Computed values

An O atom (bonded to 3 Al at 1.83 to 1.93 Å; 4.7 Å from the defect's centre; 4.0 Å into the amorphous Al2O3 from the interface) at an O vacancy (charge +2; 0.4 Å into the amorphous Al2O3 from the interface) in a stack of amorphous Al2O3 on amorphous In3GaZn2O8 was studied in PBEsol ΔSCF on HSE06 geometries (remark: atoms' shifts narrowly missed their lab check; one small model of the interface; includes a wider rearrangement of the stack; not converged with the cell's size), where its O 1s CLS vs. mean BE inside defect-free a-Al2O3 equals 0.88 eV and its initial-state component of the O 1s binding-energy shift, referenced to the average peak position inside the pristine a-Al2O3 equals 1.04 eV.
An O atom (neighbours Zn at 1.99 Å (which has 4 O), Zn at 2.01 Å (4 O), Zn at 2.01 Å (4 O), In at 2.08 Å (4 O); 2.63 Å from the defect) at an O vacancy (charge 0; the missing O was bonded to 2 In and 1 Zn; nearest metals In at 1.6 Å, Zn at 1.6 Å, In at 2.1 Å, Zn at 2.9 Å and Zn at 3.2 Å) in amorphous In-Zn oxide (In:Zn = 1:2) was studied in r2SCAN ΔSCF (remark: not checked against measurements; a learned potential made the glass), where its O 1s core-level shift (CLS) from the mean O binding energy in the pristine film equals -0.07 eV.
Within HSE06 ΔSCF on r2SCAN+rVV10 geometries, an O atom (bonded to C, and to Hf of the surface; O-C 1.17 Å, O-surface Hf 2.45 Å; one of 2 alike) of intact adsorbed dicobalt hexacarbonyl tert-butylacetylene on clean m-HfO2(-111) (coverage 0.76 per nm²) (remark: not checked against measurements; at best metastable, as a reacted form is lower; less sure, as electrons probably drifted into a level that the hole pulls down) is found to have a core-level O 1s binding-energy shift (relative to O bonded to C in gaseous CCTBA) of -1.11 eV.
A surface O atom (bonded to 2 H and 2 La; donating 2 H bonds to O; 0.3 Å above the adsorbate-free surface's top heavy atom) beside intact adsorbed hexafluoroacetylacetone (enol) on hydroxylated hexagonal La2O3(0001), with 10.0 OH per nm² (coverage 0.83 per nm²) was studied in r2SCAN ΔSCF on r2SCAN+rVV10 geometries (remark: its lab check passed, but had no case like this; one of several forms of this termination; the surface is metastable, as it has a lower form; the substrate's O line converged slowly; a bond of the surface opens; a little less sure, as it converged slowly), where its O 1s CLS relative to the substrate component equals 4.49 eV and its core-hole screening contribution to the O 1s BE shift relative to the substrate signal equals 1.96 eV.